## PbHf3Si4O16 in P-4m2, (100) slab
r²SCAN+rVV10 results
ionization energy (IE) calculated with a semilocal XC functional: 8.24 eV
electron affinity Eea calculated with a semilocal XC functional: 5.80 eV

## ZrO(TeO3) in P21/c, (100) slab
r²SCAN+rVV10 results
ionization energy (IE) calculated with a semilocal XC functional: 5.86 eV
electron affinity Eea calculated with a semilocal XC functional: 1.97 eV

## LiBiO2 in Ibam, (100) surface
r²SCAN+rVV10 results
ionization energy (IE) calculated with a semilocal XC functional: 5.19 eV
electron affinity Eea calculated with a semilocal XC functional: 2.57 eV

## Al3AsSe3 in Cm, (010) surface
r²SCAN+rVV10 results
ionization energy (IE) calculated with a semilocal XC functional: 5.46 eV
electron affinity Eea calculated with a semilocal XC functional: 3.97 eV

## In2TeO6 (indium tellurate) in P42/mnm, (110) slab
r²SCAN+rVV10 results
ionization energy (IE) calculated with a semilocal XC functional: 8.17 eV
electron affinity Eea calculated with a semilocal XC functional: 6.55 eV

## Sn2Sb2O3F12 in R-3c, (0001) surface
r²SCAN+rVV10 results
ionization energy (IE) calculated with a semilocal XC functional: 10.46 eV
electron affinity Eea calculated with a semilocal XC functional: 7.46 eV

## Zn3WCl12 in P-31m, (0001) slab
r²SCAN+rVV10 results
ionization energy (IE) calculated with a semilocal XC functional: 7.93 eV
electron affinity Eea calculated with a semilocal XC functional: 6.01 eV

## Li2SrSnS4 in I-42m, (001) surface
r²SCAN+rVV10 results
ionization energy (IE) calculated with a semilocal XC functional: 5.70 eV
electron affinity Eea calculated with a semilocal XC functional: 2.74 eV

## KScSeS in P3m1, (01-12) slab
r²SCAN+rVV10 results
ionization energy (IE) calculated with a semilocal XC functional: 4.42 eV
electron affinity Eea calculated with a semilocal XC functional: 2.58 eV

## YSI in Pmmn, (001) surface
r²SCAN+rVV10 results
ionization energy (IE) calculated with a semilocal XC functional: 6.58 eV
electron affinity Eea calculated with a semilocal XC functional: 3.85 eV

## ThTeCl2 in P21/m, (10-1) slab
r²SCAN+rVV10 results
ionization energy (IE) calculated with a semilocal XC functional: 5.83 eV
electron affinity Eea calculated with a semilocal XC functional: 3.96 eV

## WO3 in P21/c, (102) surface, atoms: as cut
r²SCAN+rVV10 results
ionization energy (IE) calculated with a semilocal XC functional: 7.26 eV
electron affinity Eea calculated with a semilocal XC functional: 4.91 eV

## TaOBr2 in C2/m, (100) slab
r²SCAN+rVV10 results
ionization energy (IE) calculated with a semilocal XC functional: 5.59 eV
electron affinity Eea calculated with a semilocal XC functional: 4.44 eV

## HgBe2F6 in C2/c, (100) slab
r²SCAN+rVV10 results
ionization energy (IE) calculated with a semilocal XC functional: 9.89 eV
electron affinity Eea calculated with a semilocal XC functional: 6.16 eV

## Be2Al3As3I4 in C2221, (010) slab
r²SCAN+rVV10 results
ionization energy (IE) calculated with a semilocal XC functional: 5.35 eV
electron affinity Eea calculated with a semilocal XC functional: 3.09 eV

## PbZnF6 in R-3, (01-12) surface
r²SCAN+rVV10 results
ionization energy (IE) calculated with a semilocal XC functional: 10.43 eV
electron affinity Eea calculated with a semilocal XC functional: 8.05 eV

## SrCd2Br6 in P-31m, (0001) slab, against: CdTe
r²SCAN+rVV10 results
ionization energy (IE) calculated with a semilocal XC functional: 7.63 eV
electron affinity Eea calculated with a semilocal XC functional: 4.07 eV

## KLa2PTe2 in P-3m1, (01-12) slab
r²SCAN+rVV10 results
ionization energy (IE) calculated with a semilocal XC functional: 4.60 eV
electron affinity Eea calculated with a semilocal XC functional: 3.68 eV

## chalcopyrite-type zinc silicon diphosphide, (110) slab
r²SCAN+rVV10 results
ionization energy (IE) calculated with a semilocal XC functional: 5.63 eV
electron affinity Eea calculated with a semilocal XC functional: 4.18 eV

## TlSbF8 in P21, (001) slab
r²SCAN+rVV10 results
ionization energy (IE) calculated with a semilocal XC functional: 11.14 eV
electron affinity Eea calculated with a semilocal XC functional: 8.45 eV

## Cs2GeCl6 (caesium hexachlorogermanate) in Fm-3m, (111) slab
r²SCAN+rVV10 results
ionization energy (IE) calculated with a semilocal XC functional: 6.81 eV
electron affinity Eea calculated with a semilocal XC functional: 4.34 eV

## TlInO2Cl2 in P2/c, (010) slab
r²SCAN+rVV10 results
ionization energy (IE) calculated with a semilocal XC functional: 7.91 eV
electron affinity Eea calculated with a semilocal XC functional: 6.10 eV

## NaYCdF6 in P3, (11-20) surface, against: GaAs
r²SCAN+rVV10 results
ionization energy (IE) calculated with a semilocal XC functional: 9.16 eV
electron affinity Eea calculated with a semilocal XC functional: 3.07 eV

## MgGa2Se4 (magnesium gallium selenide) in I-42m, (101) slab
r²SCAN+rVV10 results
ionization energy (IE) calculated with a semilocal XC functional: 6.44 eV
electron affinity Eea calculated with a semilocal XC functional: 4.75 eV

## Rb2LiTlCl6 in Fm-3m, (110) surface
r²SCAN+rVV10 results
ionization energy (IE) calculated with a semilocal XC functional: 7.77 eV
electron affinity Eea calculated with a semilocal XC functional: 5.66 eV

## PbSi2O6 in C2/c, (110) surface
r²SCAN+rVV10 results
ionization energy (IE) calculated with a semilocal XC functional: 7.73 eV
electron affinity Eea calculated with a semilocal XC functional: 5.67 eV

## RbLiO in P4/nmm, (001) surface, atoms: as cut
r²SCAN+rVV10 results
ionization energy (IE) calculated with a semilocal XC functional: 1.40 eV
electron affinity Eea calculated with a semilocal XC functional: -2.29 eV

## Pb4Sc16O19F18 in C2, (100) slab
r²SCAN+rVV10 results
ionization energy (IE) calculated with a semilocal XC functional: 4.87 eV
electron affinity Eea calculated with a semilocal XC functional: 1.58 eV

## Bi2Br3Cl3 in P3, (0001) surface
r²SCAN+rVV10 results
ionization energy (IE) calculated with a semilocal XC functional: 7.16 eV
electron affinity Eea calculated with a semilocal XC functional: 3.63 eV

## Be3Ga7AlI16 in P1, (20-1) slab, against: Si
r²SCAN+rVV10 results
ionization energy (IE) calculated with a semilocal XC functional: 5.61 eV
electron affinity Eea calculated with a semilocal XC functional: 3.10 eV

## LiMgCl3 in P-31m, (0001) slab, atoms: as cut
r²SCAN+rVV10 results
ionization energy (IE) calculated with a semilocal XC functional: 7.84 eV
electron affinity Eea calculated with a semilocal XC functional: 1.82 eV

## CuBe2AlTe4 in I-42m, (110) slab
r²SCAN+rVV10 results
ionization energy (IE) calculated with a semilocal XC functional: 5.08 eV
electron affinity Eea calculated with a semilocal XC functional: 3.31 eV